Crystal  System  Functional  Remark  Activation energy from the adsorbed state [eV]  Transition-state energy minus the sum of the isolated reactant energies [eV]  Reverse activation barrier with respect to the adsorbed final state [eV]
Ge(111) with a single hydrogen atom chemisorbed on each first-layer germanium atom  etch step (*Ge)GeH(OH)2 + HCl(g) → *GeH + GeHCl(OH)2(g) (HCl breaking the last Ge-Ge back bond), lateral cell size: 1.25 nm²  HSE06-D3(BJ)//r²SCAN+rVV10  r2SCAN+rVV10 missed its lab check on barriers  1.56  1.16  1.48